First-principles data

At the r²SCANh level, Mg2Cd4Se5S (space group P1, No. 1) (same cell size and shape as Mg2Hg4Se5S) shows a calculated smallest direct gap of 2.243 eV.
According to r²SCAN+D3(BJ), ordered Mg0.5Cd0.5Sn2O3 (space group Pm, No. 6) ((001) biaxial strain, ε∥ = +2%, ε⊥ = 0) has a calculated smallest direct gap of 1.282 eV.
According to rVV10, Ge2H4O2SSe (space group Pc, No. 7) has a calculated smallest direct gap of 2.324 eV.
At the HSE06 hybrid DFT level, ZrHgS2 (space group R-3m) shows a calculated smallest direct gap of 0.702 eV.